Calculated properties

crystal; method; remark; result
Cl on Se's site beside a vacancy of Se in the same plane in free-standing monolayer 2H-WSe2; rev-vdW-DF2; "a lower bound, as the guest's own compounds aren't counted; not checked against measurements"; "formation energy of the neutral defect under W-rich conditions, with μ_Cl referenced to Cl₂ gas 1.79 eV; formation energy of the neutral defect under Se-rich conditions, with μ_Cl referenced to Cl₂ gas 3.27 eV"
O adatom on free-standing monolayer 2H-WS₂; r²SCAN+rVV10; not checked against measurements; E^f[D^0] with O₂(g) as the reservoir -0.42 eV
Pd adatom on free-standing monolayer InSe; HSE06; "a hybrid suits the metal reservoir poorly; not checked against measurements"; uncharged-defect formation energy (μ_Pd from bulk fcc Pd) 0.76 eV
Nb on Mo's site in free-standing monolayer MoS2 (2H) under 2% biaxial compression; r²SCAN+rVV10; not checked against measurements; E_f(q=0), references bcc Nb and bcc Mo -0.15 eV